{"compound": "Sr3Sn2O7", "space_group": "Cmcm", "system": "O vacancy, site 4c at 0 0.68 0.25", "method": "r2SCAN with HSE06 band edges", "remark": "further charges may be stable; The perfect crystal gains by a distortion that a defect or a carrier set off in another calculation, so it is probably unstable at 0 K, and these numbers are for the undistorted form", "0–0 transition energy for hole capture starting from charge state 0 [eV]": 2.83, "relaxation energy for hole capture in charge state 0 [eV]": 1.21, "average phonon energy for hole capture in charge state 0 [meV]": 46, "lower bound on the HR factor for hole capture at charge 0": 26.5, "classical nonradiative hole-trapping barrier (defect charge 0 before capture) [eV]": 0.54, "peak photon energy emitted if hole capture by the 0 charge state is radiative [eV]": 1.62}